Calculations on the (010) surface of KTl2Br3 [Immm] (9.8 Å film) with PBEsol yield a VBM depth below vacuum of 5.45 eV.
Calculations on a nanosheet of CdCl2 [R-3m] (1 layer) with vdW-DF-cx yield a VBM depth below vacuum of 8.03 eV.
Calculations on the (11-20) surface of Pb2SnSeTe2 [P3m1] (8.9 Å film) with r2SCAN yield a VBM depth below vacuum of 4.74 eV.
With HSE06, we obtain for a Cd3Zn2S5(100) slab [C2] (17.9 Å film) a VBM depth below vacuum of 6.67 eV.
With MVS, we obtain for a ZnSeF(100) slab [C2] (17.0 Å film) a VBM depth below vacuum of 6.06 eV.
Calculations on a Sc3AsTe3(010) slab [P21/m] (9.9 Å film) with LDA yield a VBM depth below vacuum of 5.24 eV.
With LDA, we obtain for a nanosheet of RuSe2 [C2/m] (1 layer) a VBM depth below vacuum of 5.03 eV.
Calculations on the (100) surface of Ag2B2SSe3 [C2] (9.0 Å film) with HSE06 yield a VBM depth below vacuum of 6.26 eV.
Calculations on a NaNiO6I(11-20) slab [P312] (7.4 Å film) with r2SCAN yield a VBM depth below vacuum of 7.13 eV.
Calculations on substitutional S on the Se site (SSe) (3-fold site) in a sheet of Bi2Se2Te (25% S) with BLYP (remark: doubtful) yield a VBM depth below vacuum of 5.11 eV.
Calculations on a thin (010)-oriented layer of NaGaO2 (about 7 Å thick, with K for the outermost Na) with HSE06 yield a VBM depth below vacuum of 5.95 eV.
Calculations on the (100) surface of K2MgGeSe4 [I-42m] (11.9 Å film) with HSE06 yield a VBM depth below vacuum of 6.44 eV.
With HSE06, we obtain for the (001) surface of LiCaBi [Pnma] (12.6 Å film) a VBM depth below vacuum of 2.94 eV.
Calculations on a FrNa2SbS4(100) slab [I-42m] (3.7 Å film) with HISS yield a VBM depth below vacuum of 6.69 eV.
With r2SCAN+D3(BJ), we obtain for a nanosheet of Bi2Sb2STe5 [Cm] (1 layer) a VBM depth below vacuum of 5.22 eV.
With LDA, we obtain for the (11-20) surface of KCuTe [P-6m2] (19.7 Å film) a VBM depth below vacuum of 3.78 eV.